Computed values

crystal  case  method  remark  result
antipolar o-HfO2 (Pbca) with Ti substituted at 12.5% of the cation sites  in-plane lattice fixed to the polar phase's (001) plane at +2% biaxial strain, most stable orientation of this phase, one Hf28Ti4O64 special quasirandom structure  r²SCAN+rVV10  -  effective coordination number of Ti 6.3; mean bond length of Ti 2.051 Å; effective coordination number of Hf 6.8; mean bond length of Hf 2.143 Å; effective coordination number of O 3.4; mean bond length of O 2.126 Å
perovskite BaTiO3 with 1 Sc for Ti and 1 F for O in 8 formula units  lowest arrangement found, stress-free, space group Cm  r²SCAN+rVV10  not checked against measurements  effective coordination number of Ti 5; largest displacement of Ti from its ideal site 0.22 Å; mean bond length of Sc 2.081 Å; shortest bond of Sc 2.044 Å; effective coordination number of Sc 6; largest displacement of Sc from its ideal site 0.05 Å
Ti-substituted Hf0.75Zr0.25O2 with the tetragonal P42/nmc structure and an Ti cation fraction of 3.12%  zero pressure, one Hf23Zr8TiO64 SQS  r²SCAN+rVV10  -  effective coordination number of Ti 4.1; mean bond length of Ti 1.879 Å; effective coordination number of Hf 6.6; mean bond length of Hf 2.136 Å; effective coordination number of Zr 6.7; mean bond length of Zr 2.153 Å